DFT results

According to r2SCAN+rVV10, the Cl2/MgO(100) adsorption system with a bare substrate (non-dissociative adsorption, θ = 0.71 nm⁻²) has a total Bader charge summed over the adsorbate atoms, net of nuclear charge of -0.32 e and a vacuum-level change caused by the adsorbate of 0.80 eV. At the r2SCAN+rVV10//rev-vdW-DF2 level, the Si-terminated HfSi(210) slab with N(CH3)2 adsorbed (bulk axes b < c < a) (remark: the same calculation in rev-vdW-DF2 missed its lab check) shows a ΔEf (vs. CH4(g), NH3(g), H2(g)) of 1.24 eV. At the r2SCAN level, the O interstitial in 4H-SiC (N↑ − N↓ equivalent to 1 μB at q = -1 and 0 μB at q = -2, higher-lying local minimum at q = -1) (remark: one charge is never the lowest (negative U); the carrier changes its orbital on the way; such barriers missed their lab check, and real ones can be far lower) shows a classical activation energy for electron capture at charge -1, from the CC diagram of 0.37 eV. At the transition-state theory on rev-vdW-DF2//r2SCAN+rVV10 level, the reaction Hf(NEtMe)4 → C12H31HfN4* + H* (by C-H scission; Hf(NEtMe)4 = tetrakis(ethylmethylamido)hafnium) at a full inhibitor layer of 3-hexyne (bound by hexyne → C6H9* + ½ H2; 2.7 per nm²), less one molecule per cell, on Cu (111), bare (at a gas pressure of 10 Pa, in a 1.48 nm² simulation cell) (remark: not checked against measurements; a product has no bond to the surface, and might desorb; the inhibitors move aside, over an unknown barrier; with estimated vibrations) shows a log10(k_−1/s⁻¹) for the reverse step at 250 °C of 11.6. According to r2SCAN-D4//ωB97X-D3(BJ), the reactant complex of the gas-phase reaction Al(CH3CH(CH3)O)(CH3)2 + cyclo[NHSiH2NHSiH2] → Al(NHSiH2NHSiH2CH3)(CH3CH(CH3)O)(CH3) (singlet; second reactant: a molecular model of a silazane ring of two Si; surface modeled: silicon nitride) (remark: not checked against measurements; a structure keeps a stray imaginary mode) has an enthalpy minus the summed enthalpies of the isolated reactants, all at 298 K of -93.2 kJ mol⁻¹. At the r2SCAN+rVV10 level, SiCl4 on Ge(100)(2×1) with a single SH and a single H on each dimer, the SH groups aligned on one side of the row (non-dissociative adsorption, θ = 0.78 nm⁻²) shows a minimum non-bonding separation of adsorbate Cl from surface H of 3.02 Å and a largest Si-Cl bond length change, adsorbed minus free molecule of 0.004 Å. According to r2SCAN, an In atom (bonded to 6 O at 2.10 to 2.38 Å) in amorphous 2:1:1 indium-gallium-zinc oxide (defect-free, melt-quenched sample 7) (remark: such values missed their lab check, which had only other elements; a learned potential made the glass) has a C_Q(¹¹⁵In) of -244 MHz and a quadrupole asymmetry parameter η of 0.52. According to BEEF-vdW on rescaled rev-vdW-DF2 geometries, substitutional Hf at the Sc site 4.9 Å below the Al/Sc-terminated Al3Sc(111) surface (remark: the same calculation in rev-vdW-DF2 missed its lab check on pure metals) has a reaction energy ΔE for host + Hf(s) → Hf-substituted host + Sc(s) of 0.14 eV.